Calculated properties

a-HfO2 (6.7 OH/nm²), HfCl4 adsorbed on a full inhibitor layer of CF3C2H4SH (bound by CF3C2H4SH + OH* → C3H4SF3* + H2O; 3.3 per nm²), less one molecule per cell,, 1.19 nm² cell
functional: transition-state theory on r2SCAN+rVV10
remark: not checked against measurements; one patch of a glass that a learned potential made; with estimated vibrations
Arrhenius activation energy of molecular desorption (250 °C): 1.58 eV
log10 of the prefactor of molecular desorption in s⁻¹ (250 °C): 17.2
log10 of the rate constant of molecular desorption in s⁻¹ (150 °C): -1.6
log10 of the rate constant of molecular desorption in s⁻¹ (250 °C): 2.0
log10 of the rate constant of molecular desorption in s⁻¹ (350 °C): 4.4

amorphous SiO2 with 4.1 OH per nm², tetrakis(dimethylamido)hafnium adsorbed on a full inhibitor layer of (dimethylamino)dimethyl(octyl)silane (bound by SiMe2(nOct)(NMe2) + H* → SiC10H23* + C2H7N; 2.8 per nm²), less one molecule per cell,, 1.45 nm² cell
functional: transition-state theory on r2SCAN+rVV10
remark: not checked against measurements; a better pose may have been missed; one patch of a glass that a learned potential made; the reference layer relaxed to a lower form; the slab has a lower form; with estimated vibrations
Arrhenius activation energy of molecular desorption (250 °C): 0.75 eV
log10 of the prefactor of molecular desorption in s⁻¹ (250 °C): 19.1
log10 of the rate constant of molecular desorption in s⁻¹ (150 °C): 10.1
log10 of the rate constant of molecular desorption in s⁻¹ (250 °C): 11.8
log10 of the rate constant of molecular desorption in s⁻¹ (350 °C): 13.0

clean tungsten (110) surface, WOCl4 adsorbed on a full inhibitor layer of (dimethylamino)trimethylsilane (bound by SiMe3(NMe2) → SiC5H14N* + ½ H2; 2.0 per nm²), less one molecule per cell,, 1.48 nm² cell
functional: transition-state theory on rev-vdW-DF2//r2SCAN+rVV10
remark: not checked against measurements; with estimated vibrations
Arrhenius activation energy of molecular desorption (400 °C): 4.04 eV
log10 of the rate constant of molecular desorption in s⁻¹ (250 °C): -21.3
log10 of the rate constant of molecular desorption in s⁻¹ (400 °C): -12.5
log10 of the rate constant of molecular desorption in s⁻¹ (550 °C): -7.1

clean TiN(100) surface, tris(cyclopentadienyl)lanthanum adsorbed on a full inhibitor layer of butanethiol (bound by BuSH → C4H9S* + ½ H2; 5.6 per nm²), less one molecule per cell,, 1.78 nm² cell
functional: transition-state theory on r2SCAN+rVV10
remark: not checked against measurements; the reference layer relaxed to a lower form; with estimated vibrations
Arrhenius activation energy of molecular desorption (250 °C): 0.90 eV
log10 of the prefactor of molecular desorption in s⁻¹ (250 °C): 18.0
log10 of the rate constant of molecular desorption in s⁻¹ (150 °C): 7.2
log10 of the rate constant of molecular desorption in s⁻¹ (250 °C): 9.3
log10 of the rate constant of molecular desorption in s⁻¹ (350 °C): 10.7

Mo(110), with half a layer of O in threefold hollows (2×1), HfCl4 adsorbed on a full inhibitor layer of aniline (bound by aniline → C6H6N* + ½ H2; 3.9 per nm²), 1.82 nm² cell
functional: transition-state theory on optB88-vdW//r2SCAN+rVV10
remark: not checked against measurements; with estimated vibrations
Arrhenius activation energy of molecular desorption (250 °C): 0.53 eV
log10 of the rate constant of molecular desorption in s⁻¹ (150 °C): 11.0
log10 of the rate constant of molecular desorption in s⁻¹ (250 °C): 12.3
log10 of the rate constant of molecular desorption in s⁻¹ (350 °C): 13.1

(0001)-oriented hexagonal La2O3 with a hydroxyl-terminated surface carrying 10.0 OH sites per nm², bis(ethylcyclopentadienyl)ruthenium adsorbed, 1.20 nm² cell
functional: transition-state theory on r2SCAN+rVV10
remark: not checked against measurements; the slab has a lower form; the surface has many forms, and lower ones may exist
Arrhenius activation energy of molecular desorption (250 °C): 0.89 eV
log10 of the prefactor of molecular desorption in s⁻¹ (250 °C): 17.7
log10 of the rate constant of molecular desorption in s⁻¹ (150 °C): 7.1
log10 of the rate constant of molecular desorption in s⁻¹ (250 °C): 9.2
log10 of the rate constant of molecular desorption in s⁻¹ (350 °C): 10.5
log10 of the rate constant of molecular desorption in s⁻¹ (450 °C): 11.5

clean copper (111) surface, tricarbonyl(trimethylenemethane)ruthenium adsorbed on a full inhibitor layer of (dimethylamino)dimethyl(octyl)silane (bound by SiMe2(nOct)(NMe2) → SiC12H28N* + ½ H2; 1.3 per nm²), 1.48 nm² cell
functional: transition-state theory on optB88-vdW//r2SCAN+rVV10
remark: not checked against measurements; with estimated vibrations
Arrhenius activation energy of molecular desorption (250 °C): 0.64 eV
log10 of the rate constant of molecular desorption in s⁻¹ (150 °C): 10.0
log10 of the rate constant of molecular desorption in s⁻¹ (250 °C): 11.4
log10 of the rate constant of molecular desorption in s⁻¹ (350 °C): 12.4

bare cubic TaN(100), distorted, MoCl5 adsorbed on a full inhibitor layer of butylphosphonic acid (bound by BuPO3H2 → PC4H10O3* + ½ H2; 5.2 per nm²), less one molecule per cell,, 1.54 nm² cell
functional: transition-state theory on optB88-vdW//r2SCAN+rVV10
remark: not checked against measurements; each molecule is taken to wait as the bound ion; its electronic state is in doubt; the adsorbed precursor is ionized, so this holds only at about one per cell; the ideal slab's distortion is peculiar to this cell; the reference layer relaxed to a lower form; with estimated vibrations
Arrhenius activation energy of molecular desorption (400 °C): 2.14 eV
log10 of the rate constant of molecular desorption in s⁻¹ (250 °C): -3.8
log10 of the rate constant of molecular desorption in s⁻¹ (400 °C): 0.9
log10 of the rate constant of molecular desorption in s⁻¹ (550 °C): 3.8

wz-CoO(0001) with 5.7 bridging OH nm⁻², as a model of the native oxide on cobalt, H2O adsorbed on a full inhibitor layer of 3-hexyne (bound by hexyne + H* → C6H11*; 2.8 per nm²), 1.40 nm² cell
functional: transition-state theory on r2SCAN+rVV10
remark: this method missed its lab check on layers' densities and losses; includes a rearrangement of the surface
Arrhenius activation energy of molecular desorption (250 °C): 0.83 eV
log10 of the prefactor of molecular desorption in s⁻¹ (250 °C): 17.2
log10 of the rate constant of molecular desorption in s⁻¹ (150 °C): 7.2
log10 of the rate constant of molecular desorption in s⁻¹ (250 °C): 9.2
log10 of the rate constant of molecular desorption in s⁻¹ (350 °C): 10.4
log10 of the rate constant of molecular desorption in s⁻¹ (450 °C): 11.3

bare Pt(111), H2 adsorbed on a full inhibitor layer of 3-hexyne (bound by hexyne → C6H9* + ½ H2; 3.0 per nm²), 1.67 nm² cell
functional: transition-state theory on optB88-vdW//r2SCAN+rVV10
remark: r2SCAN+rVV10 missed its lab check on layers' densities and losses
Arrhenius activation energy of molecular desorption (250 °C): 0.01 eV
log10 of the rate constant of molecular desorption in s⁻¹ (150 °C): 12.0
log10 of the rate constant of molecular desorption in s⁻¹ (250 °C): 12.1
log10 of the rate constant of molecular desorption in s⁻¹ (350 °C): 12.1
log10 of the rate constant of molecular desorption in s⁻¹ (450 °C): 12.1

clean ruthenium (0001) surface, RuO4 adsorbed on a full inhibitor layer of butanoic acid (bound by nPrCOOH → C4H7O2* + ½ H2; 6.3 per nm²), less one molecule per cell,, 1.57 nm² cell
functional: transition-state theory on r2SCAN+rVV10
remark: not checked against measurements; it binds more strongly between the inhibitors; the adsorbed precursor is ionized, so this holds only at about one per cell; with estimated vibrations
Arrhenius activation energy of molecular desorption (250 °C): 0.90 eV
log10 of the prefactor of molecular desorption in s⁻¹ (250 °C): 15.4
log10 of the rate constant of molecular desorption in s⁻¹ (150 °C): 4.6
log10 of the rate constant of molecular desorption in s⁻¹ (250 °C): 6.7
log10 of the rate constant of molecular desorption in s⁻¹ (350 °C): 8.1

clean C54-TiSi2(001) surface, tetrakis(dimethylamido)hafnium adsorbed on a full inhibitor layer of (dimethylamino)trimethylsilane (bound by SiMe3(NMe2) → SiC3H9* + C2H6N*; 1.3 per nm²), less one molecule per cell,, 1.57 nm² cell
functional: transition-state theory on optB88-vdW//r2SCAN+rVV10
remark: not checked against measurements; the slab has a lower form; with estimated vibrations
Arrhenius activation energy of molecular desorption (250 °C): 3.24 eV
log10 of the rate constant of molecular desorption in s⁻¹ (150 °C): -14.5
log10 of the rate constant of molecular desorption in s⁻¹ (250 °C): -7.1
log10 of the rate constant of molecular desorption in s⁻¹ (350 °C): -2.1

a-Al2O3 (7.2 OH/nm²), (cyclopentadienyl)indium adsorbed on a full inhibitor layer of (dimethylamino)trimethylsilane (bound by SiMe3(NMe2) + H* → SiC3H9* + C2H7N; 2.7 per nm²), less one molecule per cell,, 1.11 nm² cell
functional: transition-state theory on r2SCAN+rVV10
remark: not checked against measurements; one patch of a glass that a learned potential made; the slab has a lower form; with estimated vibrations
Arrhenius activation energy of molecular desorption (250 °C): 0.76 eV
log10 of the prefactor of molecular desorption in s⁻¹ (250 °C): 16.1
log10 of the rate constant of molecular desorption in s⁻¹ (150 °C): 7.1
log10 of the rate constant of molecular desorption in s⁻¹ (250 °C): 8.8
log10 of the rate constant of molecular desorption in s⁻¹ (350 °C): 10.0

amorphous Si2N2O with 1.7 NH2, 3.4 OH and 3.4 NH per nm², bis(ethylcyclopentadienyl)ruthenium adsorbed on a full inhibitor layer of (dimethylamino)trimethylsilane (bound by SiMe3(NMe2) + H* → SiC3H9* + C2H7N; 2.5 per nm²), less one molecule per cell,, 1.18 nm² cell
functional: transition-state theory on ωB97M-V//r2SCAN+rVV10
remark: not checked against measurements; one patch of a glass that a learned potential made; the slab has a lower form; with estimated vibrations
Arrhenius activation energy of molecular desorption (250 °C): 0.80 eV
log10 of the rate constant of molecular desorption in s⁻¹ (150 °C): 8.7
log10 of the rate constant of molecular desorption in s⁻¹ (250 °C): 10.5
log10 of the rate constant of molecular desorption in s⁻¹ (350 °C): 11.7

OH-terminated 4H-SiC(0001) (one OH per surface Si atom), bis(ethylbenzene)molybdenum adsorbed, 0.98 nm² cell
functional: transition-state theory on optB88-vdW//r2SCAN+rVV10
remark: not checked against measurements; an electron probably moves on adsorption; on the hexagonally stacked one of this polytype's two terraces
Arrhenius activation energy of molecular desorption (250 °C): 1.04 eV
log10 of the rate constant of molecular desorption in s⁻¹ (150 °C): 5.7
log10 of the rate constant of molecular desorption in s⁻¹ (250 °C): 8.1
log10 of the rate constant of molecular desorption in s⁻¹ (350 °C): 9.7
log10 of the rate constant of molecular desorption in s⁻¹ (450 °C): 10.8

Cu2O(100) with 5.6×10¹⁴ cm⁻² bridging OH (copper native oxide model), HfCl4 adsorbed on a full inhibitor layer of 3-hexyne (bound by hexyne + H* → C6H11*; 2.8 per nm²), 1.43 nm² cell
functional: transition-state theory on rev-vdW-DF2//r2SCAN+rVV10
remark: not checked against measurements; it binds more strongly between the inhibitors; with estimated vibrations
Arrhenius activation energy of molecular desorption (250 °C): 0.85 eV
log10 of the rate constant of molecular desorption in s⁻¹ (150 °C): 8.0
log10 of the rate constant of molecular desorption in s⁻¹ (250 °C): 10.0
log10 of the rate constant of molecular desorption in s⁻¹ (350 °C): 11.3

amorphous MoO3 with 4.1 OH/nm² (model of the native oxide on Mo), MoCl5 adsorbed on a full inhibitor layer of pyridine (bound by pyridine → C5H4N* + H*; 2.0 per nm²), 1.46 nm² cell
functional: transition-state theory on HSE06-D3(BJ)//r2SCAN+rVV10
remark: not checked against measurements; its electronic state is in doubt; one patch of a glass that a learned potential made; with estimated vibrations
Arrhenius activation energy of molecular desorption (400 °C): 1.68 eV
log10 of the rate constant of molecular desorption in s⁻¹ (250 °C): 0.7
log10 of the rate constant of molecular desorption in s⁻¹ (400 °C): 4.3
log10 of the rate constant of molecular desorption in s⁻¹ (550 °C): 6.6